Simulation summary

1. InGaZnO4 with an amorphous structure, In atom (bonded to 5 O; 2.85 Å from the defect) at interstitial H (charge -1; as a hydroxyl; nearest metals Zn at 2.4 Å, Zn at 2.6 Å, In at 2.8 Å, In at 2.8 Å and In at 2.9 Å): LAK on r2SCAN geometries (remark: such values missed their lab check, which had only other elements; a learned potential made the glass; it may ionize in a larger cell; metals trap two of the electrons, and in HSE06 such forms are almost never as stable as charge +1) ¹¹⁵In NQCC (C_Q) -276 MHz
2. a-In–Ga–Zn–O with cation ratio In:Ga:Zn = 2:1:1, In atom (bonded to 6 O at 2.09 to 2.53 Å), quenched structure 2, no defects: r2SCAN (remark: such values missed their lab check, which had only other elements; a learned potential made the glass) ¹¹⁵In NQCC (C_Q) -225 MHz, electric field gradient asymmetry parameter 0.43
3. amorphous InZnO_x (In/Zn = 1/1), In atom (neighbours O at 2.05, 2.09, 2.14, 2.18 and 2.32 Å; nearest metal Zn at 2.99 Å; 2.54 Å from the defect) at an O vacancy (charge +2; the missing O was bonded to 3 In and 1 Zn; nearest metals Zn at 2.1 Å, In at 2.2 Å, In at 2.5 Å, In at 2.7 Å and Zn at 3.4 Å): HSE06 on r2SCAN geometries (remark: such values missed their lab check, which had only other elements; a learned potential made the glass) ¹¹⁵In NQCC (C_Q) -276 MHz, electric field gradient asymmetry parameter 0.70
4. amorphous InZnO_x (In/Zn = 1/2), In atom (bonded to 6 O; 3.86 Å from the defect) at interstitial H (charge -1; as H on metal; nearest metals Zn at 1.5 Å, In at 2.2 Å, Zn at 2.5 Å, In at 2.6 Å and Zn at 2.8 Å): r2SCAN (remark: such values missed their lab check, which had only other elements; a learned potential made the glass; usually not the lowest form at this charge; includes a lasting rearrangement of the glass) ¹¹⁵In NQCC (C_Q) 140 MHz, electric field gradient asymmetry parameter 0.58
5. In2O3 with an amorphous structure, In atom (bonded to 5 O and 1 H; to 6 O without the defect; 2.34 Å from the defect) at an O vacancy holding two H (charge +2; as one H on metal and a hydroxyl; the missing O was bonded to 4 In; nearest metals In at 1.9 Å, In at 2.2 Å, In at 2.3 Å, In at 2.5 Å and In at 3.7 Å): r2SCAN (remark: such values missed their lab check, which had only other elements; a learned potential made the glass) ¹¹⁵In NQCC (C_Q) 280 MHz, electric field gradient asymmetry parameter 0.29
6. amorphous InGaO_x (In/Ga = 3/1), In atom (bonded to 5 O and 1 H; to 6 O without the defect; 2.23 Å from the defect) at an O vacancy holding one H (charge +1; as H on metal; the missing O was bonded to 3 In and 1 Ga; nearest metals In at 2.0 Å, In at 2.2 Å, In at 2.3 Å, Ga at 2.9 Å and In at 3.7 Å): HSE06 on r2SCAN geometries (remark: such values missed their lab check, which had only other elements; a learned potential made the glass) ¹¹⁵In NQCC (C_Q) -131 MHz
7. a-In–Ga–Zn–O with cation ratio In:Ga:Zn = 2:1:2, In atom (bonded to 6 O at 2.16 to 2.29 Å), quenched structure 3, no defects: HSE06 on r2SCAN geometries (remark: such values missed their lab check, which had only other elements; a learned potential made the glass) ¹¹⁵In NQCC (C_Q) 140 MHz
8. a-In–Ga–Zn–O with cation ratio In:Ga:Zn = 1:1:2, In atom (neighbours O at 2.06, 2.10, 2.31 and 2.32 Å; H at 1.72 Å; nearest metal Zn at 3.08 Å; 1.72 Å from the defect) at an O vacancy holding one H (charge +1; as H on metal; the missing O was bonded to 2 In and 2 Zn; nearest metals In at 1.9 Å, Zn at 2.5 Å, In at 2.6 Å, Zn at 3.0 Å and Zn at 3.4 Å): LAK on r2SCAN geometries (remark: such values missed their lab check, which had only other elements; a learned potential made the glass; the sign means little, as η is near 1) ¹¹⁵In NQCC (C_Q) -369 MHz, electric field gradient asymmetry parameter 0.92
9. a-In–Ga–Zn–O with cation ratio In:Ga:Zn = 10:1:1, In atom (bonded to 6 O; 3.42 Å from the defect) at an O vacancy holding two H (charge 0; as two H on metals; the missing O was bonded to 4 In; nearest metals In at 2.1 Å, In at 2.2 Å, In at 2.3 Å, In at 2.3 Å and In at 3.4 Å): LAK on r2SCAN geometries (remark: such values missed their lab check, which had only other elements; a learned potential made the glass) ¹¹⁵In NQCC (C_Q) 120 MHz
10. a-In–Ga–Zn–O with cation ratio In:Ga:Zn = 4:2:3, In atom (bonded to 4 O; to 5 O without the defect; 2.07 Å from the defect) at an O vacancy (charge 0; the missing O was bonded to 1 In, 1 Ga and 1 Zn; nearest metals Ga at 1.5 Å, Zn at 1.6 Å, In at 2.1 Å, In at 3.2 Å and In at 3.4 Å): r2SCAN (remark: such values missed their lab check, which had only other elements; a learned potential made the glass) ¹¹⁵In NQCC (C_Q) -300 MHz, electric field gradient asymmetry parameter 0.54
11. a-In–Ga–Zn–O with cation ratio In:Ga:Zn = 1:2:1, In atom (bonded to 6 O at 2.09 to 2.24 Å), quenched structure 1, no defects: LAK on r2SCAN geometries (remark: such values missed their lab check, which had only other elements; a learned potential made the glass) ¹¹⁵In NQCC (C_Q) 65 MHz
12. a-In–Ga–Zn–O with cation ratio In:Ga:Zn = 2:2:1, In atom (bonded to 6 O at 2.12 to 2.34 Å) (the lower in coupling of 2 such), quenched structure 7, no defects: r2SCAN with semicore states (remark: such values missed their lab check, which had only other elements; a learned potential made the glass) ¹¹⁵In NQCC (C_Q) 138 MHz
13. a-In–Ga–Zn–O with cation ratio In:Ga:Zn = 5:1:6, In atom (bonded to 7 O; 3.91 Å from the defect) at an O vacancy holding one H (charge +1; as H on metal; the missing O was bonded to 1 In and 3 Zn; nearest metals Zn at 1.8 Å, In at 2.1 Å, Zn at 2.4 Å, Zn at 2.4 Å and In at 3.6 Å): r2SCAN (remark: such values missed their lab check, which had only other elements; a learned potential made the glass) ¹¹⁵In NQCC (C_Q) 209 MHz, electric field gradient asymmetry parameter 0.24
14. a-In–Ga–Zn–O with cation ratio In:Ga:Zn = 3:1:2, In atom (bonded to 6 O; 3.42 Å from the defect) at interstitial H (charge -1; as H on metal; nearest metals Ga at 1.6 Å, In at 2.2 Å, Zn at 3.2 Å, Zn at 3.3 Å and Zn at 3.3 Å): r2SCAN (remark: such values missed their lab check, which had only other elements; a learned potential made the glass; usually not the lowest form at this charge) ¹¹⁵In NQCC (C_Q) -181 MHz, electric field gradient asymmetry parameter 0.71
15. a-In–Ga–Zn–O with cation ratio In:Ga:Zn = 4:1:1, In atom (bonded to 5 O and 1 H; to 6 O without the defect; 2.32 Å from the defect) at an O vacancy holding one H (charge +1; as H on metal; the missing O was bonded to 2 In and 2 Ga; nearest metals Ga at 1.8 Å, Ga at 2.0 Å, In at 2.3 Å, In at 2.4 Å and Ga at 3.4 Å): HSE06 on r2SCAN geometries (remark: such values missed their lab check, which had only other elements; a learned potential made the glass) ¹¹⁵In NQCC (C_Q) 134 MHz
16. a-In–Ga–Zn–O with cation ratio In:Ga:Zn = 3:1:1, In atom (bonded to 6 O at 2.16 to 2.32 Å), quenched structure 2, no defects: LAK on r2SCAN geometries (remark: such values missed their lab check, which had only other elements; a learned potential made the glass; the sign means little, as η is near 1) ¹¹⁵In NQCC (C_Q) -147 MHz